Calculated properties

HSE12s run on Ag4O4Si in P42/n, tetragonal, (001) slab, 7.0 Å thick layer finished: calculated minimum direct band gap = 1.456 eV
optB86b-vdW run on ordered GeSe0.25Te0.75 in P2/c, monoclinic finished: calculated minimum direct band gap = 0.580 eV
HSE06 hybrid DFT run on AsCdCs2H in P21/m, monoclinic, (010) slab, 4.5 Å thick layer finished: calculated minimum direct band gap = 1.811 eV
HSE06 hybrid DFT run on Gd2S3-type O3Sc2 in Pnma, orthorhombic, (100) slab, 5.6 Å thick layer finished: calculated minimum direct band gap = 5.271 eV; vs lab value: bulk O3Sc2 (bixbyite, Ia-3): band gap 6.3 eV
r2SCAN meta-GGA run on C2CuNa in P4/mmm, tetragonal, (110) slab, 15.8 Å thick layer finished: calculated minimum direct band gap = 1.255 eV
sX-LDA run on Ag3CsSe2 in C2/m, monoclinic, (100) slab, 15.2 Å thick layer finished: calculated minimum direct band gap = 0.859 eV
HISS+SOC run on Sb2Te5 in C2/m, monoclinic, sheet, 1-layer-thick film finished: calculated minimum direct band gap = 1.427 eV
HISS+SOC run on BaMoO4 in P21/m, (001) surface, 22.4 Å film finished: calculated minimum direct band gap = 6.431 eV; vs lab value: bulk BaMoO4 (scheelite, I41/a): optical gap 4.3 eV (powder, solid-state synthesis at 900 C, crystallite size 154 nm, UV-Vis absorption)
HSEsol run on GaAlNAs in P2221, (110) surface, 3.6 Å film finished: calculated minimum direct band gap = 3.305 eV
DFT-LDA run on GeBi2Se4 in R3m, sheet, 1 layer (remark: doubtful: the gap is so narrow that the bands may be crossed or inverted) finished: calculated minimum direct band gap = 0.476 eV
DFT (PBEsol) run on CsAgCl2, (001) film, about 11 Å thick, with Na for the outermost Ag finished: calculated minimum direct band gap = 3.185 eV
HSE06 hybrid DFT run on Pb4SnS4Se in Cm finished: calculated minimum direct band gap = 0.649 eV
HSE03 run on Cd2ZnS3 in Pmn21, (100) surface, 8.0 Å film finished: calculated minimum direct band gap = 2.708 eV
N12-SX run on CdPo in F-43m, cubic, (110) slab, 7.1 Å thick layer finished: calculated minimum direct band gap = 1.536 eV
rVV10+SOC run on CdISbSe2 in C2/m, monoclinic finished: calculated minimum direct band gap = 1.014 eV
DFT (PBEsol) run on As2Li3Y in P-3m1, trigonal, (11-20) slab, 12.6 Å thick layer finished: calculated minimum direct band gap = 1.020 eV
HSE06 hybrid DFT run on Cs2F4O2Te in C2/m, monoclinic, (010) slab, 6.3 Å thick layer finished: calculated minimum direct band gap = 5.297 eV
HSE06 hybrid DFT run on ordered AlP0.5Sb0.5 in R3m, rhombohedral, (11-20) slab, 4.1 Å thick layer finished: calculated minimum direct band gap = 2.468 eV
r2SCAN+SOC run on α-OsP4, (010) slab, 4.7 Å thick layer finished: calculated minimum direct band gap = 0.371 eV; vs lab value: bulk OsP4 (h, triclinic, P-1): band gap 0.6 eV (powder, 450 to 500 K, thermal gap, twice the resistivity activation energy, resistivity vs temperature)
HSE06 hybrid DFT run on MgSe2Zr in P63/mmc, hexagonal, (11-20) slab, 9.3 Å thick layer (remark: doubtful: the gap is so narrow that the bands may be crossed or inverted) finished: calculated minimum direct band gap = 0.398 eV
r2SCAN meta-GGA run on Ag4TeO5 in I4/m (remark: doubtful: the gap is so narrow that the bands may be crossed or inverted) finished: calculated minimum direct band gap = 0.279 eV
DFT (PBEsol) run on AlHg2KS4 in I222, orthorhombic finished: calculated minimum direct band gap = 1.885 eV
mBEEF run on Ag2O6TeZn2 in C2/m, monoclinic, (010) slab, 13.8 Å thick layer finished: calculated minimum direct band gap = 1.279 eV
HISS run on CsInP2Zn in C2/m, monoclinic, (010) slab, 4.2 Å thick layer finished: calculated minimum direct band gap = 2.318 eV